monoclinic Ti2FeTe4 (C2/m) / HSEsol+SOC / N(E) within ~0.2 eV of EF 0.491 states/eV per atom
tetragonal Al4NiCoRu2 (P4/mmm) / DFT (r2SCAN) / N(E) within ~0.2 eV of EF 0.458 states/eV per atom
Mo5Ni2 (C2/m) / DFT (PBEsol) / N(E) within ~0.2 eV of EF 0.827 states/eV per atom
trigonal Zr3S5Te (P3m1) / TM / N(E) within ~0.2 eV of EF 0.218 states/eV per atom
monoclinic CuNi2Se6 (C2/m) / DFT-LDA / N(E) within ~0.2 eV of EF 0.475 states/eV per atom
trigonal Al2FeV3C2 (P3m1), under biaxial strain of +2% in the (0001) plane / DFT (PBEsol) / N(E) within ~0.2 eV of EF 0.526 states/eV per atom / spin polarization near the Fermi level -17.50 % / maximum site-projected spin moment 1.424 μ_B / strain energy per atom 9.117 meV per atom / average of the two in-plane principal stresses (tension taken as positive) 6.333 GPa
Ta3MoN2 (P3m1), -3% biaxial strain in the (0001) plane / r2SCAN+SOC / N(E) within ~0.2 eV of EF 0.500 states/eV per atom / strain energy per atom 21.07 meV per atom / average of the two in-plane principal stresses (tension taken as positive) -9.356 GPa
tetragonal Y3Al2 (P4/mmm), under 6 GPa pressure / hybrid DFT (HSE06) / N(E) within ~0.2 eV of EF 0.426 states/eV per atom
tetragonal Bi4PbSnBe2 (I-4), using the Be2SnPbSb4 cell parameters / optPBE-vdW / N(E) within ~0.2 eV of EF 0.144 states/eV per atom
tetragonal GaNi5Se2 (I4/mmm), under biaxial strain of -3% in the (001) plane / TASK / N(E) within ~0.2 eV of EF 0.453 states/eV per atom
CeIr3B (Pm-3m) / DFT (PBEsol) (remark: doubtful: the average over energy may be far from the value at the Fermi level itself, and can even change the other way) / N(E) within ~0.2 eV of EF 1.689 states/eV per atom
tetragonal InZr2Ge (P4/mmm), using the Ti2InGe cell parameters / DFT-LDA / N(E) within ~0.2 eV of EF 0.348 states/eV per atom / average Fermi velocity 6.345 10⁵ m/s
hexagonal GaInHf4N2 (P-6m2) / optB88-vdW / N(E) within ~0.2 eV of EF 0.303 states/eV per atom
tetragonal CdAg4La5 (P4/mmm), under biaxial strain of +2% in the (001) plane / v2-sregTM / N(E) within ~0.2 eV of EF 1.202 states/eV per atom
FePtSi (P63/mmc), on the lattice of FeNiSi / mBEEF / N(E) within ~0.2 eV of EF 0.743 states/eV per atom / spin polarization near the Fermi level -54.39 % / maximum site-projected spin moment 2.203 μ_B
hexagonal Au5Pt (P-62m), under uniaxial strain of -3% in the [1-100] direction / hybrid DFT (HSE06) / N(E) within ~0.2 eV of EF 0.249 states/eV per atom